Calculated properties

At the MACE-MPA-0 (machine-learned potential) level, BaSrFe2Co2P4 [C222] (superlattice period 2 + 2) shows a formation energy of -0.8 eV/atom. According to DFT-PBEsol, Pt5In [Cmmm] has a formation energy of -0.2 eV/atom. According to MACE-MPA-0 (machine-learned potential), CoAu2Ni2 [I4mm] has a formation energy of 0.1 eV/atom. According to DFT-PBEsol, Zr6CN [P312] has a formation energy of -0.7 eV/atom.